Computed values

[PBE] (100) ordered AgI0.5Br0.5 surface in P4/nmm, no. 129, 8.6 Å thick layer: mean distance to the nearest neighbour = 2.697 Å, distance between the film's outermost nuclei = 8.396 Å, shortest distance between two atoms = 2.623 Å
[PBE] ordered Ge0.1875Si0.8125 in Cm, no. 8, Vac_Ge^0 defect (site 1 of 3), 32-atom supercell: mean outward shift of the defect site's first shell of neighbours = -0.288 Å, largest shift of a host atom = 0.412 Å
[r2SCAN] CuPt-ordered Ga0.5Al0.5As, Sb_As defect (next to 1 Al and 3 Ga), 1 in every 14 substituted (remark: doubtful: it includes the strain energy of another functional's geometry): substitution energy = 0.73 eV
[HSE06@PBE] GeSi2 in Imm2, neutral Ge-on-Si antisite (next to 4 Si), 30-atom cell (remark: doubtful: the k-points may have missed a band edge, or a crossing of bands): theoretical widest gap near the Fermi level = 1.151 eV, theoretical gap between filled and empty levels = 1.151 eV
[PBEsol] Co in Fm-3m, (001) surface, 10.4 Å film: surface energy = 2.97 J/m² [observed: Co (Fm-3m): mean surface energy 2.282 J/m² (high temperature, near melting point)]
[LDA] (100) ZrFe2Si2 surface in I4/mmm, no. 139, 5.7 Å thick layer (remark: doubtful: it includes the strain energy of another functional's geometry): surface energy = 3.12 J/m²
[PBE] Al6AsP2Sb3 in Cm, Sn substituting for As, 1 in 4 (remark: doubtful): substitution energy = 1.54 eV
[PBE+D3] (11-20) CSi3 surface in R3m, no. 160, 6.8 Å thick layer: density of states within about 0.2 eV of the Fermi level = 0.263 states/eV per atom
[PBEsol] InAlAsSb in R3m: lattice constant a = 4.306 Å, lattice constant c = 21.33 Å, density = 4.923 g/cm³, mean distance to the nearest neighbour = 2.611 Å, shortest distance between two atoms = 2.575 Å
[r2SCAN+rVV10+SOC] Pb5SSe2Te2 in Cm, Sb substituting for Te (site 1 of 2), 1 in 6 (remark: doubtful: it includes the strain energy of another functional's geometry): substitution energy = 1.37 eV
[r2SCAN+rVV10] TiOBr in Pmmn, no. 59: density of states within about 0.2 eV of the Fermi level = 0.543 states/eV per atom
[r2SCAN+rVV10] orthorhombic tridymite (SiO2) in C222_1, no. 20, (110)-oriented surface, 13.2 Å thick layer (remark: doubtful: it includes the strain energy of another functional's geometry): surface energy = 2.01 J/m² [observed: SiO2 (amorphous): mean surface energy 0.26 J/m² (296 K, total surface energy, anhydrous, heat of solution)]